First-principles data

crystal; space group; system; functional; remark; result; measured
ordered Mg0.2Cd0.4Zn0.4S; Imm2, no. 44; (100) surface, 7.9 Å film; HISS+SOC; -; electron affinity χ 3.48 eV; -
Bi2Te2Se; P21/m; -; PET-MAD-S 1.6 (machine-learned potential); -; formation energy per atom -0.26 eV/atom; Bi2Te2Se (R-3m): formation enthalpy -112 kJ/mol, or -0.232 eV/atom
CuCoTi2; Fm-3m, no. 225; (110) surface, 4.2 Å film; vdW-DF3-opt2; doubtful: it includes the strain energy of another functional's geometry; E_surf 1.84 J/m^2; -
V3Ta3SiGe2; P-62m, no. 189; -; PBEsol+SOC; -; "density of states within about 0.4 eV of the Fermi energy 0.799 states/eV per atom; largest atomic spin magnetic moment 0.814 μB; maximum absolute site-resolved orbital moment m_orb 0.016 μB"; -
ordered Sc0.25In0.375Ga0.375N; P3m1, no. 156; -; HSE06 hybrid DFT; -; "lattice parameter along the a axis 3.397 Å; c 21.82 Å"; -
Ti2ScYO7; C2, no. 5; -; BEEF-vdW; doubtful: it includes the strain energy of another functional's geometry; formation energy per atom -3.38 eV/atom; -
In4Cu15; P4/mmm, no. 123; -; PET-MAD-S 1.6 (machine-learned potential); -; incompressibility 113 GPa; -
SnCuPdCo; P3m1, no. 156; -; r2SCAN meta-GGA; -; "lattice parameter along the a axis 3.906 Å; c 4.887 Å; calculated density 8.939 g/cc; nearest-neighbor distance averaged over all atoms 2.447 Å; shortest interatomic distance d_min 2.390 Å"; -